- aminated m-HfO2(001) (3.8 μ-NH2 and 3.8 μ-OH per nm²), reaction N-H* + Ru(EtCp)2 → N-Ru(EtCp)* + EtCpH (Ru(EtCp)2 = bis(ethylcyclopentadienyl)ruthenium), 1.06 nm² cell: r2SCAN+rVV10 (remark: the slab has a lower form) final-state (FS) bond length of the new Ru–N bond 2.02 Å
- amorphous Si3N4 with 4.3 × 10¹⁴ F/cm² and 4.3 × 10¹⁴ NH/cm², reaction N-H* + Ru(EtCp)2 → N-Ru(EtCp)* + EtCpH (Ru(EtCp)2 = bis(ethylcyclopentadienyl)ruthenium), 1.16 nm² cell: r2SCAN+rVV10 (remark: its edge-sharing tetrahedra may be unusually reactive; one patch of a glass that a learned potential made; the slab has a lower form) final-state (FS) bond length of the new Ru–N bond 1.95 Å
- NH2-covered SiO2(101) in the α-cristobalite phase with an areal density of 4.9 NH2/nm², reaction Ru(tmm)(CO)3 → Ru(tmm)(CO)2* + CO (Ru(tmm)(CO)3 = tricarbonyl(trimethylenemethane)ruthenium), 1.63 nm² cell: r2SCAN+rVV10 (remark: the slab has a lower form; the surface is metastable, as it has a lower form) final-state (FS) bond length of the new Ru–N bond 2.26 Å